Cleavage through a sheet of interstitial H in the (111) plane of cubic Rh (rhodium) [Fm$\bar{3}$m] (31.98 H atoms/nm² (2 per primitive in-plane cell), charge-neutral supercell, cleaved between atomic layers 2.19 Å apart) was studied in r2SCAN meta-GGA (remark: the guests' form in the crystal is probably only metastable), where its rigid separation energy in the large-separation limit equals 2.690 J/m².

Within r2SCAN meta-GGA, cleavage through a sheet of Sn on Cu sites in the (111) plane of Cu [Fm-3m] (9.04 Sn per nm² or 1 per 2 primitive cells of the plane, neutral cell, cut between atomic planes 2.06 Å apart) (remark: the guests by themselves already part the crystal) is found to have an energy per unit area to pull the two half-crystals rigidly apart by 2.2 Å of 1.170 J/m² and a rigid separation energy in the large-separation limit of 1.334 J/m².

Within r²SCAN+rVV10, cleavage on the (0001) plane of hexagonal MoTe$_2$ (molybdenum ditelluride) [P6$_3$/mmc] (polytype: 2H, plane spacing at the cut: 3.52 Å, termination: Te on each face) is found to have an energy per unit area to pull the two half-crystals rigidly apart by 0.15 Å of 0.006 J/m², an energy per unit area to pull the two half-crystals rigidly apart by 0.3 Å of 0.020 J/m², an energy per unit area to pull the two half-crystals rigidly apart by 0.45 Å of 0.040 J/m², an energy per unit area to pull the two half-crystals rigidly apart by 0.6 Å of 0.062 J/m², an energy per unit area to pull the two half-crystals rigidly apart by 0.74 Å of 0.084 J/m² and an energy per unit area to pull the two half-crystals rigidly apart by 0.8 Å of 0.094 J/m².

Cleavage on the (100) plane of cubic PdCu [Pm$\bar{3}$m] (fracture surfaces ending in Cu and Pd layers respectively, originally 1.49 Å apart) was studied in r2SCAN meta-GGA, where its energy per unit area to pull the two half-crystals rigidly apart by 1.05 Å equals 1.949 J/m², its energy per unit area to pull the two half-crystals rigidly apart by 1.4 Å equals 2.562 J/m², its energy per unit area to pull the two half-crystals rigidly apart by 1.9 Å equals 3.145 J/m², its energy per unit area to pull the two half-crystals rigidly apart by 2.6 Å equals 3.549 J/m², its energy per unit area to pull the two half-crystals rigidly apart by 3.6 Å equals 3.735 J/m² and its rigid separation energy in the large-separation limit equals 3.787 J/m².